Simulation summary

Q: What does r²SCANh give for trigonal Ga9InAl2Se3S9 in P31m (remark: doubtful: it includes the strain energy of another functional's geometry)?
A: The alloy formation enthalpy from the P3m1 parent compounds InGa3SeS3 and AlGa3SeS3 is -7.986 meV atom⁻¹.